Computed values

monoclinic P21/c ZrO2 doped with 3.12% Ge on the cation sites, stress-free, one quasi-random Zr31GeO64 cell
functional: r2SCAN+rVV10
Born effective charge Z* of Ge (average): 4.50 e
Born effective charge Z* of Zr (average): 5.29 e
Born effective charge Z* of O (average): -2.64 e

monoclinic (P21/c) Hf0.5Zr0.5O2 with Ge on 3.12% of the cation sites, stress-free, one quasi-random Zr16Hf15GeO64 cell
functional: r2SCAN+rVV10
Born effective charge Z* of Ge (average): 4.45 e
Born effective charge Z* of Hf (average): 5.17 e
Born effective charge Z* of Zr (average): 5.26 e
Born effective charge Z* of O (average): -2.60 e

monoclinic P21/c ZrO2 doped with 6.25% Ge on the cation sites, clamped to the polar phase's (001) plane at -1% biaxial strain, in its own lowest orientation, one quasi-random Zr30Ge2O64 cell
functional: r2SCAN+rVV10
Born effective charge Z* of Ge (average): 4.49 e
Born effective charge Z* of Zr (average): 5.29 e
Born effective charge Z* of O (average): -2.62 e

monoclinic P21/c Hf0.5Zr0.5O2 doped with 6.25% Ge on the cation sites, stress-free, one quasi-random Hf15Zr15Ge2O64 cell
functional: r2SCAN+rVV10
Born effective charge Z* of Ge (average): 4.44 e
Born effective charge Z* of Hf (average): 5.15 e
Born effective charge Z* of Zr (average): 5.25 e
Born effective charge Z* of O (average): -2.58 e